(100)-oriented TaH$_{2}$ surface [Fm-3m, no. 225], terminated by 2 H over Ta and, on the other side, terminated by Ta over 2 H by r2SCAN → surface energy γ̄ (mean of top and bottom surfaces) 2.10 J/m², average of the principal surface stresses (mean of both faces, tension positive) 1.9 N/m
alpha-ZnP$_{2}$O$_{6}$, N substitutional on O, Wyckoff position 8f (0.15, 0.49, 0.46), at the chemical potential limit most favorable to the defect by r²SCAN with HSE06 band edges (remark: further charges may be stable) → charge-state 0 formation energy (E$_{F}$ at the VB maximum) 2.27 eV, charge-state -1 formation energy (E$_{F}$ at the VB maximum) 4.74 eV
(0001)-oriented TlSbTe$_{2}$ surface [R-3m, no. 166], terminated by a half-occupied layer of Tl over Te by r²SCAN+rVV10 → specific surface energy 0.33 J/m²
Ag2HgGeS4 [Pc], La on Hg's site by DD-RSH-CAM → E(1+/0) - E$_{VBM}$ 1.93 eV, E$_{CBM}$ - E(1+/0) 0.01 eV
(10-1)-oriented AgMnS$_{2}$ surface [C2/m, no. 12], terminated by S over AgMn by r2SCAN → Δz of surface S (positive away from the slab center) -0.30 Å
Sr$_{4}$Ga$_{2}$O$_{7}$ [P2$_{1}$/c, no. 14], neutral Sr monovacancy, in the strontium-rich limit, 4e position at fractional coordinates 0.09, 0.21, 0.99 by r2SCAN → net moment change 0.0 μ_B
CuP$_{2}$Se [Pbca, no. 61], F substitutional on Se by HSE06 → E(1+/1-) - E$_{VBM}$ 0.58 eV, E$_{CBM}$ - E(1+/1-) 0.88 eV
Cu2ZnSiSe3S [Pmn21], random alloy by r2SCAN → average nearest-neighbor distance d(Cu–Se) 2.41 Å, average nearest-neighbor distance d(Cu–S) 2.29 Å, average nearest-neighbor distance d(Zn–Se) 2.47 Å, average nearest-neighbor distance d(Zn–S) 2.38 Å, average nearest-neighbor distance d(Si–Se) 2.30 Å, average nearest-neighbor distance d(Si–S) 2.17 Å
C8H40N4O16P4 [P21/c], (011) surface, ending in H (out of 4 H) over CH2 (out of CH3O2), H (out of HN), half a plane of H, H, C, N (out of HN), HO2 (out of CH3O2), 2 H, H, 3 H (out of 4 H) and CO, from the bulk band edges by r²SCAN+rVV10 → ionization energy 6.14 eV
BaCuO$_{2}$(O$_{2}$) [P-1, no. 2], (001) slab, terminated by O over BaO, from the bulk band edges by r2SCAN → ionization energy 4.67 eV
Tb$_{3}$WO$_{6}$(BO$_{3}$) [P6$_{3}$, no. 173], H in an interstitial position, defect formation energy minimized over growth conditions by r²SCAN with HSE06 band edges → formation energy (E$_{F}$ = E$_{g}$/2) 0.20 eV
defect chalcopyrite ZnGa$_{2}$Te$_{4}$, Ga monovacancy, 2b site (0, 0, 0.5), under growth conditions most favorable to the defect by r²SCAN+rVV10 with HSE06 band edges → formation energy (E$_{F}$ = E$_{g}$/2) 1.38 eV
(010)-oriented LaP$_{3}$O$_{9}$ surface [C222$_{1}$, no. 20], terminated by 2 O over 2 P, from the bulk band edges by HSE06 → ionization energy 11.21 eV
BaSnS2 [P21/c], neutral S vacancy, site 4e at 0.42 0.66 0.11, S-rich by r²SCAN+rVV10 → defect formation enthalpy ΔH$_{f}$ 2.72 eV
(100)-oriented tetragonal MnFeAs surface [P4/nmm, no. 129], terminated by a half-occupied layer of MnFeAs over MnFeAs by r2SCAN → Δz of surface Mn (positive away from the slab center) -0.43 Å, Δz of surface Fe (positive away from the slab center) -0.47 Å, Δz of surface As (positive away from the slab center) 0.02 Å
D8m Mo$_{5}$Si$_{3}$, arsenic dissolved at low concentration by r2SCAN (remark: it replaces Si) → enthalpy of solution at saturation 0.66 eV, volume change 1.8 Å³ per solute atom